Calculated properties

Formula, Case, Functional, Remark, Result
hydroxylated (0001) surface of α-quartz SiO2 with 9.7 geminal silanol groups nm⁻², "etch step (*O)2SiF(OH) + H2O(g) → (*O)SiF(OH)2 + *OH (H2O breaking the Si-O back bond), surface area of 1.44 nm² per cell", r2SCAN+rVV10, -, QTAIM charge of the reacting Si atom in the transition state 3.35 e; QTAIM charge of the reacting H atom in the transition state 0.65 e
amorphous Si3N4 with 4.3×10¹⁴ cm⁻² NH2 and 4.3×10¹⁴ cm⁻² NH, "reaction [CH3O3S]* + MoO2Cl2 → Cl* + [CH3O3S]MoO2Cl at a full inhibitor layer of methanesulfonic acid (bound by MeSO3H + NH2* → CH3SO3* + NH3; 3.4 per nm²), less one molecule per cell,, A = 1.16 nm² per cell", r2SCAN+rVV10, one patch of a glass that a learned potential made; the slab has a lower form, Bader net atomic charge of the reacting Si at the saddle point 3.10 e; Bader net atomic charge of the reacting O at the saddle point -1.44 e; Bader net atomic charge of the reacting Mo at the saddle point 2.50 e; Bader net atomic charge of the reacting Cl at the saddle point -0.69 e